{"compound": "WMo3S8", "space_group": "No. 44", "method": "DFT-LDA", "remark": "doubtful", "me* [m_0]": 0.55}
{"compound": "AuNi2", "space_group": "Immm", "method": "GGA-PBEsol", "electronic DOS in a window of about ±0.2 eV centered on the Fermi energy [states/eV per atom]": 1.626, "average band velocity magnitude at EF [10⁵ m/s]": 2.218, "spin polarization near EF [%]": -74.15, "max. atomic spin moment ms [μB]": 0.475, "direction-averaged ωp [eV]": 5.588, "ρ0λ averaged over transport directions [10⁻¹⁶ Ω m²]": 6.118}